[r2SCAN ΔSCF] α-Al2O3 (R-3c), Mg on Al's site next to a vacancy of O, charge +1, atom: Al with 5 O at 1.78 to 1.94 Å, 2.2 Å from the defect (remark: such values missed their lab check, which had only other elements): core-level Al 2p binding-energy shift (relative to the perfect crystal) = 0.72 eV, initial-state part of the Al 2p shift (relative to the perfect crystal) = 0.74 eV, final-state (screening) part of the Al 2p shift (relative to the perfect crystal) = -0.02 eV
[PBEsol ΔSCF on r2SCAN geometries] w-aluminum nitride, substitutional Tc on the Al site, charge 0, atom: Al with 4 N at 1.89 to 1.95 Å, 4.6 Å from the defect (remark: such values missed their lab check, which had only other elements): core-level Al 2p binding-energy shift (relative to the perfect crystal) = 0.26 eV